First-principles data

| crystal | case | functional | remark | result |
|---|---|---|---|---|
| a free-standing (101) film of 6 cation layers cut from tetragonal (P42/nmc) HfO2 | indexed on a 3.6 × 3.6 × 5.2 Å cell, bare, doped with 1 N for O and 1 F for O per 45 Å² cell, dopants in the middle layers | LDA on r2SCAN+rVV10 geometries | not checked against measurements; the doped film is only metastable | solution energy (taking up HF and NH3 and giving off H2O) 1.976 eV per N; magnitude of the change on doping in the vacuum-level step 0.09 eV |
| freestanding (-111)-oriented monoclinic Hf0.5Zr0.5O2 (P21/c) thin film with a thickness of 6 cation layers | Hf and Zr in alternate planes, bare, doped with 2 N for O and 1 O vacancy per 44 Å² cell, dopants in the outermost cation layer | PBEsol on r2SCAN+rVV10 geometries | not checked against measurements | solution energy (taking up NH3 and giving off H2O) 2.470 eV per N; change on doping in the vacuum-level step (face near the dopants minus far face) -0.84 eV |